Computed values

Calculations on Fr₄PoS in P4/mmm with r²SCAN+rVV10 yield a hole mass (in the ab plane) of 3.0 m_e and a hole mass (along c) of 1.9 m_e. With r²SCAN+U, we obtain for Cs₂MnO₄ in Cc a hole mass (at 15° from [10−1]) of 7.9 m_e, a hole mass (along b) of 22 m_e and a hole mass (at 22° from the normal to the bc plane) of 27 m_e. With r²SCAN+U, we obtain for TlCrP2O7 in P21/c a hole mass (along b) of 14 m_e, a hole mass (at 2° from c) of 19 m_e and a hole mass (at 2° from the normal to the bc plane) of 33 m_e. With r2SCAN, we obtain for Lu₄Zr₃O₁₂ in P-1 a hole mass (at 38° from c) of 5.0 m_e, a hole mass (at 37° from the normal to the ac plane) of 6.1 m_e and a hole mass (at 16° from the normal to the bc plane) of 11 m_e. Calculations on KScTeSe in R3m with r²SCAN+rVV10 yield a hole mass (in the ab plane) of 0.35 m_e and a hole mass (along c) of 3.5 m_e. With r2SCAN, we obtain for BaSrPtO3 in C2/m a hole mass (along b) of 0.85 m_e, a hole mass (along c) of 3.5 m_e and a hole mass (normal to the bc plane) of 32 m_e. With r²SCAN+rVV10, we obtain for GeBr2 in Cmce a hole mass (along b) of 0.89 m_e, a hole mass (along c) of 1.1 m_e and a hole mass (along a) of 1.5 m_e. Calculations on KCoCrSe₃ in P2₁/m with r2SCAN yield a hole mass (along b) of 0.38 m_e and a hole mass (along [101]) of 1.4 m_e. Calculations on NdGdZn2As2O2 in P4mm with r2SCAN yield a hole mass (in the ab plane) of 0.30 m_e and a hole mass (along c) of 2.0 m_e. Calculations on CrW₃O₁₂ in P1 with r2SCAN yield a hole mass (at 12° from [110]) of 1.9 m_e, a hole mass (at 10° from [1−10]) of 3.2 m_e and a hole mass (normal to the ab plane) of 10 m_e. With r2SCAN, we obtain for Ca₂LaAgF₈ in I4/mmm a hole mass (in the ab plane) of 10 m_e. Calculations on E-type Ho₂Si₂O₇ in Pnma with r2SCAN yield a hole mass (along b) of 2.5 m_e and a hole mass (along c) of 4.0 m_e.